Q: What does r2SCAN+rVV10 give for the reaction C11H19O2* + H2O → Hthd + OH* at a full inhibitor layer of 2,2,6,6-tetramethyl-3,5-heptanedione (enol) (bound by Hthd + OH* → C11H19O2* + H2O; 1.7 per nm²) on amorphous HfO2 with 6.7 OH per nm² (1.19 nm² cell) (remark: crowded by its periodic images; one patch of a glass that a learned potential made)?
A: The zero-point vibrational energy (ZPVE) correction to the transition-state energy vs separated reactants is 0.11 eV.

Q: What does r2SCAN+rVV10 give for the reaction C8H10N* + H2O → PhNMe2 + OH* at a full inhibitor layer of N,N-dimethylaniline (bound by PhNMe2 → C8H10N* + ½ H2; 2.0 per nm²) on clean W(110) (surface cell area 1.48 nm²)?
A: The zero-point vibrational energy (ZPVE) correction to the transition-state energy vs separated reactants is 0.01 eV.